DFT results

We ran r2SCAN+rVV10 on the rhombohedral S(4-1-32) surface [R-3] and found that its E_surf is 0.17 J/m².

We ran r²SCAN on the tetragonal ordered CuI₀.₇₅Br₀.₂₅(110) surface [I-42m] and found that its E_surf is 0.13 J/m².